First-principles data

HSE06@PBE predicts that CsCaI2Br (Pmmm, no. 47) (-1% biaxial strain in the (001) plane) has a theoretical E_gap of 4.84 eV.

PBE0@PBE predicts that AuAsP2O7 (C2, no. 5) (on the lattice of AuSbP2O7) has a theoretical E_gap of 4.35 eV.

PBE0 gives TiO2 (Fd-3m, no. 227) (-1.5% biaxial strain in the (110) plane) a theoretical E_gap of 5.70 eV. Experimentally, unstrained TiO2 (anatase, I41/amd) has a band gap of 3.2 eV (bulk).

HSEsol predicts that α-cristobalite-like CO2 has a theoretical E_gap of 8.83 eV.

r2SCAN gives L12 TaCo3 (at 3 GPa) a theoretical E_gap of 0.00 eV.

PBEsol gives HfZrO4 (P21, no. 4) (+3% biaxial strain in the (010) plane) a theoretical E_gap of 4.02 eV.

PBE predicts that In3Al2As2Sb3 (Imm2, no. 44) (-2.25% biaxial strain in the (001) plane, other dimensions held) (remark: doubtful: the gap is so narrow that the bands may be crossed or inverted) has a theoretical E_gap of 0.14 eV.

optB88-vdW gives TaN (I41md, no. 109) (-1.5% biaxial strain in the (110) plane, other dimensions held) a theoretical E_gap of 0.66 eV. Experiment gives unstrained TaN (ε, hexagonal B35) a band gap of 0 eV (a metal, no gap).

LAK predicts that orthorhombic KCNS has a theoretical E_gap of 4.56 eV.

HSE06 predicts that InNbO4 (P-4m2, no. 115) has a theoretical E_gap of 3.37 eV.

SCAN predicts that BiSe2 (P63/mmc) has a theoretical E_gap of 0.00 eV.

PBEsol gives MgPbGe2N4 (Cm) a theoretical E_gap of 1.24 eV.